DFT results

Crystal; Case; Method; Height of the precursor's Hf relative to the undisturbed layer's topmost non-H atom [Å]
clean W(110); "(cyclopentadienyl)tris(dimethylamido)hafnium adsorbed on a full inhibitor layer of octylphosphonic acid (bound by OctPO3H2 → PC8H18O3* + ½ H2; 5.4 per nm²), 1.48 nm² cell"; r2SCAN+rVV10; 2.8